Within RPBE-D3//r2SCAN+rVV10, atomic O adsorbed on α-cristobalite SiO2(101) with 4.9 single silanols per nm² (coverage 0.61 per nm², reacted: O2H (with OH from the surface, on Si)) (remark: the same calculation in r2SCAN+rVV10 missed its lab check; other products may be lower) is found to have an energy change on reactive adsorption of the gas-phase molecule (negative if exothermic) of -1.83 eV. Within RPBE-D3//r2SCAN+rVV10, acetylacetone (enol) adsorbed on hydroxylated monoclinic HfO2(001), with 7.6 bridging OH per nm² (coverage 0.95 per nm², reacted: split into C5H7O2 (on Hf) and H (on O), 1 O-H bond opened) (remark: not checked against measurements; other products may be lower) is found to have an energy change on reactive adsorption of the gas-phase molecule (negative if exothermic) of -1.02 eV. hexafluoroacetylacetone (enol) adsorbed on Si(100)-(2×1), with one H on each dimer atom (coverage 0.85 per nm², reacted: C5H3O2F6 (with H from the surface, on Si)) was studied in HSE06-D3//r2SCAN+rVV10 (remark: not checked against measurements; other products may be lower), where its energy change on reactive adsorption of the gas-phase molecule (negative if exothermic) equals -1.74 eV. HfCl4 on clean α-Al2O3(0001) (coverage 0.73 per nm², reacted: split into HfCl3 (on Al and O) and Cl (on Al), 1 Hf-Cl bond opened) was studied in ωB97M-V//r2SCAN+rVV10 (remark: not checked against measurements; other products may be lower), where its energy change on reactive adsorption of the gas-phase molecule (negative if exothermic) equals -4.58 eV.